DFT results

1. titanium palladium germanide (TiPdGe) in #189: AM05 (remark: doubtful: the average over energy may be far from the value at the Fermi level itself, and can even change the other way) electronic DOS in a window of about ±0.4 eV centered on the Fermi energy 0.656 states/eV per atom
2. Nb₆CP₂ in #12: r2SCAN+SOC electronic DOS in a window of about ±0.4 eV centered on the Fermi energy 0.434 states/eV per atom
3. Sc10Sb3Te3 in P-62m, Cl substituting for Te, 1 in 6: r²SCAN electronic DOS in a window of about ±0.4 eV centered on the Fermi energy 0.804 states/eV per atom
4. intermetallic CaZn₂ in #194: GGA-PBEsol electronic DOS in a window of about ±0.4 eV centered on the Fermi energy 0.457 states/eV per atom
5. intermetallic Sr₃Cu₄Al₂ in #12, K_{Sr} center (15-fold site), 1 out of 9: GGA-PBEsol electronic DOS in a window of about ±0.4 eV centered on the Fermi energy 0.518 states/eV per atom
6. hafnium silicide (HfSi₂) in #15: AM05 electronic DOS in a window of about ±0.4 eV centered on the Fermi energy 0.269 states/eV per atom
7. Ag9Ge2O8I in C2/m: r2SCAN+D3(BJ)-ATM+SOC electronic DOS in a window of about ±0.4 eV centered on the Fermi energy 0.211 states/eV per atom
8. intermetallic BaMgAuAg in #160, neutral V_{Mg} center, supercell of 32 atoms: r²SCAN electronic DOS in a window of about ±0.4 eV centered on the Fermi energy 0.465 states/eV per atom
9. LaCoIn5 in P4/mmm, neutral La-on-In antisite (12-fold site), 28-atom cell: HSEsol electronic DOS in a window of about ±0.4 eV centered on the Fermi energy 0.419 states/eV per atom
10. In2HgTe2 in P-1, neutral Te vacancy (6-fold site), 30-atom cell: HSE electronic DOS in a window of about ±0.4 eV centered on the Fermi energy 0.302 states/eV per atom
11. iron cobalt palladium phosphide (FeCoPd₂P₂) in #115, As_{P} center, 1 out of 8: r2SCAN+SOC electronic DOS in a window of about ±0.4 eV centered on the Fermi energy 0.571 states/eV per atom
12. intermetallic LaSc₃Zn₄ in #123, Mg_{Sc} center (site 2 of 3), 1 out of 12: r²SCAN electronic DOS in a window of about ±0.4 eV centered on the Fermi energy 0.789 states/eV per atom
13. niobium tungsten molybdenum sulfide (NbWMoS₆) in #156, neutral Sᵢ center, supercell of 36 atoms: rVV10 (remark: doubtful: the cell, or its vacuum, may be too small for this result) electronic DOS in a window of about ±0.4 eV centered on the Fermi energy 0.328 states/eV per atom
14. intermetallic Ru₅Rh₇ in #10, neutral Heᵢ center, supercell of 24 atoms: r²SCAN electronic DOS in a window of about ±0.4 eV centered on the Fermi energy 0.993 states/eV per atom
15. hafnium zirconium oxide (HfZr₂O) in #52, neutral Zrᵢ center, supercell of 32 atoms: r²SCAN electronic DOS in a window of about ±0.4 eV centered on the Fermi energy 0.557 states/eV per atom
16. Mo₂GaC MAX phase in #194, Cu_{Ga} center, 1 out of 8: LDA electronic DOS in a window of about ±0.4 eV centered on the Fermi energy 0.574 states/eV per atom
17. intermetallic Rh₃CuGa₄ in #12, Mn_{Rh} center (12-fold site), 1 out of 12: r2SCAN+rVV10 electronic DOS in a window of about ±0.4 eV centered on the Fermi energy 0.335 states/eV per atom, spin polarisation of the electronic states near the Fermi level 1.61 %, total spin moment m_s of the cell 3.634 μ_B, largest on-site spin moment 3.735 μ_B
18. strontium palladium gallium silicide (SrPd₂GaSi) in #129, Sb_{Si} center, 1 out of 8: GGA-PBEsol electronic DOS in a window of about ±0.4 eV centered on the Fermi energy 0.541 states/eV per atom
19. Cu3Ru3Ir2 in P-3m1: LDA electronic DOS in a window of about ±0.4 eV centered on the Fermi energy 0.841 states/eV per atom
20. barium zinc bismuth antimonide (BaZnBiSb) in #12, neutral Cᵢ center, supercell of 32 atoms: optB88-vdW electronic DOS in a window of about ±0.4 eV centered on the Fermi energy 0.250 states/eV per atom
21. intermetallic Ca₅Ag in #12, neutral V_{Ag} center, supercell of 36 atoms: r2SCAN+SOC electronic DOS in a window of about ±0.4 eV centered on the Fermi energy 1.028 states/eV per atom
22. calcium iridium zinc germanide (Ca₂Ir₄ZnGe₃) in #21: r²SCAN electronic DOS in a window of about ±0.4 eV centered on the Fermi energy 0.352 states/eV per atom
23. intermetallic MoAl₄ in #8, Cu_{Mo} center (10-fold site), 1 out of 6: r2SCAN+SOC electronic DOS in a window of about ±0.4 eV centered on the Fermi energy 0.304 states/eV per atom
24. La2IrGe3 in P6/mmm: r2SCAN+D3(BJ)+SOC electronic DOS in a window of about ±0.4 eV centered on the Fermi energy 0.405 states/eV per atom
25. L12 TiCo₃, Ge_{Ti} center, 12.5% Ge-doped: r²SCAN (remark: doubtful) electronic DOS in a window of about ±0.4 eV centered on the Fermi energy 0.827 states/eV per atom, spin polarisation of the electronic states near the Fermi level -73.63 %, total spin moment m_s of the cell 23.63 μ_B, largest on-site spin moment 1.327 μ_B
26. intermetallic Sr₂Au in #58: vdW-DF2 electronic DOS in a window of about ±0.4 eV centered on the Fermi energy 0.534 states/eV per atom
27. titanium tantalum nitride (Ti₄TaN₄) in #87, Hf_{Ti} center, 1 out of 16: SCAN+rVV10 electronic DOS in a window of about ±0.4 eV centered on the Fermi energy 0.382 states/eV per atom
28. hafnium niobium titanium carbide (HfNb₂Ti₃C₆) in #12: LDA electronic DOS in a window of about ±0.4 eV centered on the Fermi energy 0.278 states/eV per atom
29. SnSTe in #109, As_{Te} center, 1 out of 8: PBEsol+D3(BJ) electronic DOS in a window of about ±0.4 eV centered on the Fermi energy 0.337 states/eV per atom
30. intermetallic MgAu₅Ag₂ in #12: OFR2 electronic DOS in a window of about ±0.4 eV centered on the Fermi energy 0.285 states/eV per atom
31. A15 Ti₃Ir, Al_{Ti} center, 1 out of 24: GGA-PBEsol electronic DOS in a window of about ±0.4 eV centered on the Fermi energy 1.248 states/eV per atom
32. tungsten phosphide (WP₂) in #36: r2SCAN+rVV10+SOC electronic DOS in a window of about ±0.4 eV centered on the Fermi energy 0.167 states/eV per atom